Simulation summary

formula	symmetry	system	method	remark	formation energy [eV]
Ga$_4$BAs$_4$Sb	R3m	neutral B vacancy defect (Vac$_{B}$), supercell size: 40 atoms, reference: pure elements	GGA-PBEsol	-	-0.26
ordered Hf$_{0.75}$Zr$_{0.25}$S$_{0.5}$Se$_{1.5}$	P3m1	neutral Se vacancy defect (Vac$_{Se}$) (site 6 of 6), supercell size: 36 atoms, reference: pure elements	optB88-vdW	doubtful: it includes the strain energy of another functional's geometry	3.15